Computed values

Task: estimate the DFT-LDA result for MnB2 (space group P6/mmm).
Answer: D(E) averaged from about 0.4 eV below to about 0.4 eV above EF 0.235 states/eV per atom and maximum site-projected spin moment 2.419 Bohr magnetons
Experiment gives it an ordered moment of 2.6 μB (for Mn, 77 K).

Q: What does PET-OMat-S (machine-learned potential) give for Y3C2Br (space group P-3m1) (+0.75% (0001) biaxial strain) (remark: without LO-TO splitting)?
A: The top zone-centre optical mode is 509 cm^-1.

Q: What does DFT (PBE) give for spinel In2ZnO4 (space group Fd-3m)?
A: The ΔHf is -1.51 eV per atom.

Q: What does r2SCAN meta-GGA give for Pb3STe2 (space group I4/mmm)?
A: The CBM effective mass is 0.20 m0.